DFT results

Calculations on NbVW4 (P4/mmm) with r2SCAN meta-GGA yield a bulk modulus B of 274 GPa.
With r2SCAN meta-GGA, we obtain for BaYbZn2Sn2 (No. 164) a Ba 5p electron count per atom (filled states) of 6.0, an occupied Ba 5p band center relative to the Fermi level of -14.11 eV, an Yb 5d electron count per atom (filled states) of 2.3, an occupied Yb 5d band center relative to the Fermi level of -3.68 eV, an Yb 4f electron count per atom (filled states) of 13.8 and an occupied Yb 4f band center relative to the Fermi level of -0.32 eV.
Calculations on CuGa3As2Te2 (No. 115) with r²SCAN+rVV10 shifted to the HSE06 gap yield a theoretical optical absorption onset relative to Eg of 0.08 eV, a lowest photon energy with direct absorption coefficient α_dir ≥ 10 μm⁻¹ of 1.98 eV, a 589 nm absorption coefficient due to k-conserving transitions of 12 per μm and an ideal PCE at 0.5 μm absorber thickness (direct transitions only) of 27.6 %.
With r2SCAN meta-GGA, we obtain for Sc2MgPd2Zn2 (C2/m) an E_form of -0.6 eV per atom.